We ran r2SCAN on Ca₂YPt₂ [P4/mbm] and found that its field gradient Vzz (Ca) is 2.18 ×10²¹ V/m², its field gradient's asymmetry (Ca) is 0.89, its quadrupole coupling size (Ca) is 2.15 MHz, its highest NQR line (Ca) is 0.421 MHz, its field gradient Vzz (Y) is 8.19 ×10²¹ V/m² and its field gradient's asymmetry (Y) is 0.00.
We ran r2SCAN+rVV10 on Cs₂CuScI₆ [Fm-3m] and found that its nearest neighbours (Cu–I) is 2.85 Å, its nearest neighbours (Sc–I) is 2.89 Å and its nearest neighbours (Cs–I) is 4.06 Å.
We ran r2SCAN on Li₃CuS₂ [Ibam] and found that its mean electron effective mass is 0.39 electron masses.
We ran r2SCAN+rVV10 on LiUBr₆ [C2] and found that its sizes of spin moments (with spin-orbit coupling, U) is 1.09 μB.
When SrPtIn₅ [P4/mmm] is calculated with r2SCAN, the formation energy is -0.50 eV per atom.
When Ca₂Ni₃Si₅ [Ibam] is calculated with r2SCAN, the states at the Fermi level per eV per atom of its element (Ca 3d) is 0.26, the states at the Fermi level per eV per atom of its element (Ni 3d) is 0.31 and the states at the Fermi level per eV per atom of its element (Si 3p) is 0.27.
When ZnBr₂·2H₂O [Immm] is calculated with r2SCAN+rVV10 shifted to the HSE06 gap, the onset of direct absorption at 1 per μm is 5.09 eV, the theoretical onset above band gap is 0.04 eV, the onset of direct absorption at 10 per μm is 5.76 eV, the direct absorption at 589 nm is 0.00 per μm and the efficiency of an ideal solar cell 0.5 μm thick by direct absorption is 0.0 %.
We ran r2SCAN on Rh₄Zn₃Sn [P4/mmm] and found that its elastic constant (C11) is 324 GPa, its elastic constant (C12) is 107 GPa, its elastic constant (C13) is 151 GPa, its elastic constant (C33) is 285 GPa, its elastic constant (C44) is 106 GPa and its elastic constant (C66) is 62.1 GPa.
When TiTaSi₂As₂ [P4mm] is calculated with r2SCAN, the colour CIELAB (L*) is 75, the colour CIELAB (a*) is 1, the colour CIELAB (b*) is -4 and the colour CIELAB (C*) is 4.
When Ba₄CePu₃O₁₂ [Cm] is calculated with r2SCAN+U, the mean Bader basin volume (Ba) is 24.4 Å³, the mean Bader basin volume (Ce) is 15.3 Å³, the mean Bader basin volume (Pu) is 15.8 Å³ and the mean Bader basin volume (O) is 15.1 Å³.
We ran r2SCAN+rVV10 on BaPt₂Sb₂ [C2/m] and found that its mean Bader basin volume (Ba) is 26.3 Å³, its mean Bader basin volume (Pt) is 24.3 Å³ and its mean Bader basin volume (Sb) is 25.4 Å³.
We ran r2SCAN on Y₄Ti₃SnO₁₄ [R-3m] and found that its electron mass (in the ab plane) is 1.6 m_e and its electron mass (along c) is 7.2 m_e.
When dicobalt chloride trihydroxide [C2/m] is calculated with r2SCAN+U, the electrons per atom (filled shells, Co 3d) is 7.2, the band centre from the valence band top (filled shells, Co 3d) is -2.84 eV, the electrons per atom (filled shells, O 2p) is 5.2, the band centre from the valence band top (filled shells, O 2p) is -4.32 eV, the electrons per atom (filled shells, H 1s) is 0.3 and the band centre from the valence band top (filled shells, H 1s) is -6.91 eV.
When AuSbAs2 [R3m] is calculated with r2SCAN, the electrons per atom (filled shells, Au 5d) is 9.5, the band centre from the Fermi level (filled shells, Au 5d) is -4.96 eV, the electrons per atom (filled shells, Sb 5s) is 1.8, the band centre from the Fermi level (filled shells, Sb 5s) is -9.27 eV, the electrons per atom (filled shells, Sb 5p) is 3.2 and the band centre from the Fermi level (filled shells, Sb 5p) is -3.62 eV.
When KTl₂MgF₅ [Immm] is calculated with r2SCAN, the electrons per atom (filled shells, F 2p) is 5.7 and the band centre from the valence band top (filled shells, F 2p) is -2.25 eV.
We ran r2SCAN on MoRh₄Pt₃ [I4/mmm] and found that its mean Bader basin volume (Mo) is 12.0 Å³, its mean Bader basin volume (Rh) is 13.9 Å³ and its mean Bader basin volume (Pt) is 16.1 Å³.
We ran r2SCAN on Pd14InBi [P4/mmm] and found that its nearest neighbours (Pd–Pd) is 2.76 Å, its nearest neighbours (Pd–In) is 2.81 Å and its nearest neighbours (Pd–Bi) is 2.83 Å.
We ran r2SCAN on YScGa4 [Immm] (remark: metallic, and in good metals electrons carry most of the heat) and found that its bulk over shear modulus is 1.44, its longitudinal sound speed is 5.23 km/s, its transverse sound speed is 3.14 km/s, its mean sound speed is 3.47 km/s, its Debye temperature is 383 K and its minimum lattice thermal conductivity is 0.88 W/(m K).
When Ba₂SrS₃ [P-3m1] is calculated with r2SCAN+rVV10, the hole mass (in the ab plane) is 0.93 m_e and the hole mass (along c) is 1.0 m_e.
When RbNiThS₃ [Cmcm] is calculated with r2SCAN+rVV10, the distance to the next valence band of its spin is 0.00 eV.
We ran r2SCAN+rVV10 on CaHAsO4·2H2O [Cc] and found that its mean Bader charge (Ca) is 1.67 e, its mean Bader charge (H) is 0.63 e, its mean Bader charge (As) is 2.80 e and its mean Bader charge (O) is -1.27 e.
We ran r2SCAN+rVV10 on CsTl2CaCl5 [Immm] and found that its mean Bader basin volume (Cs) is 40.3 Å³, its mean Bader basin volume (Tl) is 33.0 Å³, its mean Bader basin volume (Ca) is 12.4 Å³ and its mean Bader basin volume (Cl) is 33.6 Å³.
We ran r2SCAN+rVV10 on RbIn₂PuI₆ [R3] and found that its electron density of states mass is 18 m_e, its effective density of conduction states at 300 K is 2e+21 per cm³, its distance to the next conduction band of its spin is 0.01 eV, its hole mass is 0.90 m_e, its hole density of states mass is 0.84 m_e and its effective density of valence states at 300 K is 1.9e+19 per cm³.
We ran r2SCAN+U on KNi(SO₄)₂ [P-3] and found that its theoretical least direct gap is 0.26 eV.